First-principles data

formula	symmetry	functional	workfunction [eV]
RuNi4La(041) surface	Cmmm	DFT-r2SCAN	3.6
Hf5U2Th2P10(-111) surface	P-1	DFT-r2SCAN	4.0